DFT results

When solid Sn(C4H10Se)2Cl4 (C4H10Se has SMILES CC[Se]CC) (crystal of discrete molecules packed in P21/c, 2 f.u. in the primitive cell) is calculated with rev-vdW-DF2 (remark: this method missed its lab check on differences between like compounds; probably too high, as the crystal has no thermal expansion or disorder), the sublimation entropy at 298 K and 1 bar is 266 J/(mol K). We ran rev-vdW-DF2 on solid Zn(C8H14NO2)2 (C8H14NO2 has SMILES CCCN=C(C)C=C([O-])OC) (crystal of discrete molecules packed in P1̄, 2 f.u. in the primitive cell) (remark: this method missed its lab check on differences between like compounds; probably too high, as the crystal has no thermal expansion or disorder) and found that its sublimation entropy at 298 K and 1 bar is 272 J/(mol K). When the sublimation Ti2(C6H15NSi)2(NMe2)4(s) → Ti2(C6H15NSi)2(NMe2)4(g) (C6H15NSi has SMILES CC[Si]([N-2])(CC)CC) (molecular crystal, space group P21/c, 2 formula units per primitive cell) is calculated with rev-vdW-DF2 (remark: this method missed its lab check on differences between like compounds; probably too high, as the crystal has no thermal expansion or disorder), the sublimation entropy at 298 K and 1 bar is 235 J/(mol K). We ran rev-vdW-DF2 on the sublimation Ta4Cl16F4(s) → Ta4Cl16F4(g) (molecular crystal, space group I-4, 1 formula unit per primitive cell) (remark: this method missed its lab check on differences between like compounds; probably too high, as the crystal has no thermal expansion or disorder) and found that its sublimation entropy at 298 K and 1 bar is 242 J/(mol K). When solid Ta(NtBu)(NMe2)3 (molecular crystal, space group R-3, 2 formula units per primitive cell, hypothetical packing copied from the Nb analogue, an ordered model of a disordered crystal) is calculated with rev-vdW-DF2 (remark: this method missed its lab check on differences between like compounds; probably too high, as the crystal has no thermal expansion or disorder), the sublimation entropy at 298 K and 1 bar is 220 J/(mol K). When solid Ga(C3H9OP)Cl3 (C3H9OP has SMILES CP(C)(C)=O) (molecular crystal, space group Cc, 2 formula units per primitive cell) is calculated with rev-vdW-DF2 (remark: this method missed its lab check on differences between like compounds; probably too high, as the crystal has no thermal expansion or disorder), the sublimation entropy at 298 K and 1 bar is 207 J/(mol K). We ran rev-vdW-DF2 on the vaporization of solid BeCl₂ to BeCl₂(g) (chain structure, space group Ibam, 2 formula units per primitive cell) (remark: this method missed its lab check on differences between like compounds; probably too high, as the crystal has no thermal expansion or disorder) and found that its sublimation entropy at 298 K and 1 bar is 170 J/(mol K). When the sublimation Al2(C2H6NO)2(Et)4(s) → Al2(C2H6NO)2(Et)4(g) (C2H6NO has SMILES NCC[O-]) (crystal of discrete molecules packed in P21/c, 2 f.u. in the primitive cell) is calculated with rev-vdW-DF2 (remark: this method missed its lab check on differences between like compounds; probably too high, as the crystal has no thermal expansion or disorder), the sublimation entropy at 298 K and 1 bar is 261 J/(mol K). We ran rev-vdW-DF2 on the crystal-to-vapor transition 1/2 Ga₂Cl₄H₂ → GaCl₂H (crystal of discrete molecules packed in C2/c, 2 f.u. in the primitive cell) (remark: this method missed its lab check on differences between like compounds; probably too high, as the crystal has no thermal expansion or disorder; a very soft mode may overstate the entropy and pressure) and found that its sublimation entropy at 298 K and 1 bar is 173 J/(mol K). We ran rev-vdW-DF2 on solid Cu(C11H19O2)(C8H18Si2) (C11H19O2 has SMILES CC(C)CC(=O)C=C([O-])C(C)(C)C, C8H18Si2 has SMILES C[Si](C)(C)C#C[Si](C)(C)C) (crystal of discrete molecules packed in P21/c, 4 f.u. in the primitive cell) (remark: this method missed its lab check on differences between like compounds; probably too high, as the crystal has no thermal expansion or disorder; a very soft mode may overstate the entropy and pressure) and found that its sublimation entropy at 298 K and 1 bar is 301 J/(mol K). We ran rev-vdW-DF2 on the sublimation 1/2 In2(C2H7N2)2(Me)4(s) → InC4H13N2(g) (C2H7N2 has SMILES CN(C)[NH-]) (1-formula-unit primitive cell of a hypothetical P1̄ molecular crystal, packed as in the analogous Ga compound) (remark: this method missed its lab check on differences between like compounds; probably too high, as the crystal has no thermal expansion or disorder; the real compound may be bridged, and far less volatile) and found that its sublimation entropy at 298 K and 1 bar is 230 J/(mol K). We ran rev-vdW-DF2 on the sublimation of 2 Cu(OAc)(s) to Cu₂C₄H₆O₄(g) (1D chain structure, P21/m, 4 f.u. per primitive cell) (remark: this method missed its lab check on differences between like compounds; probably too high, as the crystal has no thermal expansion or disorder; a free molecule has an imaginary mode) and found that its sublimation entropy at 298 K and 1 bar is 205 J/(mol K).